Within DFT-PBEsol, the point defect V<sub>Ni</sub>[0] (site 1 of 4) in Ni<sub>8</sub>Y<sub>3</sub>La (space group Cm) (periodic cell with 36 atoms) is found to have a density of states within about 0.4 eV of the Fermi level of 0.689 states/eV per atom.